Simulation summary

With HSE06 (partly with r2SCAN force constants) + T-matrix and Boltzmann transport, we obtain for a substitutional Ga impurity at the C site in 4H-silicon carbide (P6_3mc, #186) (4H polytype, hexagonal carbon site, q = +2, 3 unpaired spins, without phonon-carrier scattering, defect density 1e20 cm⁻³) (remark: the same calculation in r2SCAN missed its lab check on dopants that give free carriers; the defect's scattering is probably a little low; leaves out scattering by the defect's spin or reorientation; from a small supercell, whose images affect the defect strongly) an average rate of phonon scattering by defects at 2 THz from bond-stiffness changes alone of 0.29 ns⁻¹, an average rate of phonon scattering by defects at 3 THz from bond-stiffness changes alone of 1.5 ns⁻¹, an average rate of phonon scattering by defects at 4 THz from bond-stiffness changes alone of 5.6 ns⁻¹, an average rate of phonon scattering by defects at 6 THz from bond-stiffness changes alone of 160 ns⁻¹, an average rate of phonon scattering by defects at 8 THz from bond-stiffness changes alone of 140 ns⁻¹ and an average rate of phonon scattering by defects at 12 THz from bond-stiffness changes alone of 110 ns⁻¹.

With HSE06 (partly with r2SCAN force constants) + T-matrix and Boltzmann transport, we obtain for Zn on Si's site in diamond cubic Si (Fd-3m) (neutral, 2 unpaired electrons, 1e20 defects/cm³) (remark: the same calculation in r2SCAN missed its lab check; leaves out scattering by the defect's spin or reorientation; rough, as its electronic state depends on the k-points) an average rate of phonon scattering by defects at 1 THz from bond-stiffness changes alone of 0.33 ns⁻¹, an average rate of phonon scattering by defects at 1.5 THz from bond-stiffness changes alone of 2.0 ns⁻¹, an average rate of phonon scattering by defects at 2 THz from bond-stiffness changes alone of 8.2 ns⁻¹, an average rate of phonon scattering by defects at 3 THz from bond-stiffness changes alone of 130 ns⁻¹, an average rate of phonon scattering by defects at 4 THz from bond-stiffness changes alone of 160 ns⁻¹ and an average rate of phonon scattering by defects at 6 THz from bond-stiffness changes alone of 100 ns⁻¹.

Calculations on a substitutional Mo impurity in diamond (carbon) (charge state -1, 1 unpaired electron, free-carrier scattering neglected, defect concentration 1 × 10²⁰ cm⁻³) with r2SCAN + T-matrix and Boltzmann transport (remark: this method missed its lab check on dopants that give free carriers; leaves out scattering by the defect's spin or reorientation; rough, as its electronic state depends on the k-points; the force constants are rough) yield an average rate of phonon scattering by defects at 4 THz from bond-stiffness changes alone of 0.61 ns⁻¹, an average rate of phonon scattering by defects at 6 THz from bond-stiffness changes alone of 3.4 ns⁻¹, an average rate of phonon scattering by defects at 8 THz from bond-stiffness changes alone of 13 ns⁻¹, an average rate of phonon scattering by defects at 12 THz from bond-stiffness changes alone of 280 ns⁻¹, an average rate of phonon scattering by defects at 16 THz from bond-stiffness changes alone of 190 ns⁻¹ and an average rate of phonon scattering by defects at 24 THz from bond-stiffness changes alone of 110 ns⁻¹.

With PBEsol (partly with r2SCAN force constants) + T-matrix and Boltzmann transport, we obtain for a substitutional Sb impurity at the Ga site in β-gallium oxide (C2/m, #12) (q = +2 defects on Ga(oct) sites at 1E20/cm³, excl. free-carrier scattering) (remark: the same calculation in r2SCAN missed its lab check on dopants that give free carriers; the defect's scattering is probably a little low) an average rate of phonon scattering by defects at 1.5 THz from bond-stiffness changes alone of 0.73 ns⁻¹, an average rate of phonon scattering by defects at 2 THz from bond-stiffness changes alone of 4.4 ns⁻¹, an average rate of phonon scattering by defects at 3 THz from bond-stiffness changes alone of 19 ns⁻¹, an average rate of phonon scattering by defects at 4 THz from bond-stiffness changes alone of 42 ns⁻¹ and an average rate of phonon scattering by defects at 6 THz from bond-stiffness changes alone of 58 ns⁻¹.

Calculations on a substitutional As impurity at the Ga site in ZnInGaO4 (indium gallium zinc oxide) (R3m, #160) (modeled as ordered, uncharged defects at 1E20/cm³) with PBEsol (partly with r2SCAN force constants) + T-matrix and Boltzmann transport (remark: the same calculation in r2SCAN missed its lab check; the real, disordered material conducts heat much less well) yield an average rate of phonon scattering by defects at 0.5 THz from bond-stiffness changes alone of 0.069 ns⁻¹, an average rate of phonon scattering by defects at 1 THz from bond-stiffness changes alone of 1.4 ns⁻¹, an average rate of phonon scattering by defects at 1.5 THz from bond-stiffness changes alone of 13 ns⁻¹, an average rate of phonon scattering by defects at 2 THz from bond-stiffness changes alone of 110 ns⁻¹, an average rate of phonon scattering by defects at 3 THz from bond-stiffness changes alone of 73 ns⁻¹ and an average rate of phonon scattering by defects at 4 THz from bond-stiffness changes alone of 52 ns⁻¹.

With r2SCAN + T-matrix and Boltzmann transport, we obtain for a substitutional Sn impurity at the Al site in wurtzite aluminum nitride (charge +1, defect conc. 1E20 cm-3, w/o free-carrier scattering) (remark: this method missed its lab check on dopants that give free carriers; the defect's scattering is probably a little low) an average rate of phonon scattering by defects at 2 THz from bond-stiffness changes alone of 0.056 ns⁻¹, an average rate of phonon scattering by defects at 3 THz from bond-stiffness changes alone of 0.38 ns⁻¹, an average rate of phonon scattering by defects at 4 THz from bond-stiffness changes alone of 1.5 ns⁻¹, an average rate of phonon scattering by defects at 6 THz from bond-stiffness changes alone of 15 ns⁻¹, an average rate of phonon scattering by defects at 8 THz from bond-stiffness changes alone of 51 ns⁻¹ and an average rate of phonon scattering by defects at 12 THz from bond-stiffness changes alone of 17 ns⁻¹.

With r2SCAN + T-matrix and Boltzmann transport, we obtain for a substitutional S impurity at the O site in alpha-alumina (neutral, defect concentration 1 × 10²⁰ cm⁻³) (remark: this method missed its lab check) an average rate of phonon scattering by defects at 2 THz from bond-stiffness changes alone of 0.27 ns⁻¹, an average rate of phonon scattering by defects at 3 THz from bond-stiffness changes alone of 1.5 ns⁻¹, an average rate of phonon scattering by defects at 4 THz from bond-stiffness changes alone of 5.7 ns⁻¹, an average rate of phonon scattering by defects at 6 THz from bond-stiffness changes alone of 85 ns⁻¹, an average rate of phonon scattering by defects at 8 THz from bond-stiffness changes alone of 130 ns⁻¹ and an average rate of phonon scattering by defects at 12 THz from bond-stiffness changes alone of 160 ns⁻¹.

Calculations on a substitutional Cu impurity at the Ga site in ZB gallium arsenide (charge -2, defect conc. 1E20 cm-3, w/o free-carrier scattering) with r2SCAN + T-matrix and Boltzmann transport (remark: this method missed its lab check on dopants that give free carriers; the defect's scattering is probably a little low; the change in the bonds probably reaches beyond the atoms calculated) yield an average rate of phonon scattering by defects at 0.5 THz from bond-stiffness changes alone of 0.0090 ns⁻¹, an average rate of phonon scattering by defects at 1 THz from bond-stiffness changes alone of 0.18 ns⁻¹, an average rate of phonon scattering by defects at 1.5 THz from bond-stiffness changes alone of 1.7 ns⁻¹, an average rate of phonon scattering by defects at 2 THz from bond-stiffness changes alone of 10 ns⁻¹, an average rate of phonon scattering by defects at 3 THz from bond-stiffness changes alone of 28 ns⁻¹ and an average rate of phonon scattering by defects at 4 THz from bond-stiffness changes alone of 1.7 ns⁻¹.

Calculations on a Si interstitial defect in cubic boron phosphide (charge +2, defect conc. 1E20 cm-3, w/o free-carrier scattering) with HSE06 (partly with r2SCAN force constants) + T-matrix and Boltzmann transport (remark: the same calculation in r2SCAN missed its lab check on dopants that give free carriers; from a small supercell, whose images affect the defect strongly; the force constants are rough) yield an average rate of phonon scattering by defects at 1.5 THz from bond-stiffness changes alone of 0.070 ns⁻¹, an average rate of phonon scattering by defects at 2 THz from bond-stiffness changes alone of 0.23 ns⁻¹, an average rate of phonon scattering by defects at 3 THz from bond-stiffness changes alone of 1.3 ns⁻¹, an average rate of phonon scattering by defects at 4 THz from bond-stiffness changes alone of 4.7 ns⁻¹, an average rate of phonon scattering by defects at 6 THz from bond-stiffness changes alone of 45 ns⁻¹ and an average rate of phonon scattering by defects at 8 THz from bond-stiffness changes alone of 110 ns⁻¹.